| formula | symmetry | functional | remark | E − E(P63mc, form 1) [meV/atom] |
|---|---|---|---|---|
| ZnSe | P63/mmc | LDA | doubtful: it includes the strain energy of another functional's geometry | 278.1 |
| zinc telluride | F-43m | r2SCAN+D3(BJ) | doubtful: it includes the strain energy of another functional's geometry | -2.94 |